Crystal, Symmetry, System, Theory, Remark, DOS within ~0.4 eV of EF [states/eV per atom]
L12 Pt3Ag, "Pm-3m, cubic", "Pb at the Ag position, doped with 12.5% lead", DFT (PBEsol), -, 0.866
Y2Zn5Si, "P21/m, monoclinic", -, HSEsol, -, 0.287
Ba5BiAs2, "I4/mcm, tetragonal", -, SCAN+rVV10, "doubtful: the average over energy may be far from the value at the Fermi level itself, and can even change the other way", 0.484
Ta5Mo, "P-3m1, trigonal", "W at the Mo position, site fraction 1/6", BEEF-vdW, -, 1.126